Q: What does LC-ωPBE-D3(BJ)/SMD//B3LYP-D4 give for the oxidation of the Si–H bond in the silicon cluster model SiH(SiH3)F–H by peracetic acid in water (3 further explicit waters, etchant at 1 mol/L, multistep oxidation) (remark: this method missed its lab check)?
A: The Gibbs energy of the reactant complex relative to the separated reactants (25 °C) is 22.5 kJ/mol, the Gibbs energy of the first transition state relative to the separated reactants (Si-O forms and H transfer, 25 °C) is 36.7 kJ/mol, the Gibbs energy of the intermediate relative to the separated reactants (adduct, 25 °C) is 36.2 kJ/mol, the Gibbs energy of the second transition state relative to the separated reactants (H-O forms, Si-H breaks, O-O breaks and H transfer, 25 °C) is 100.1 kJ/mol and the Gibbs energy of the product complex relative to the separated reactants (25 °C) is -425.2 kJ/mol.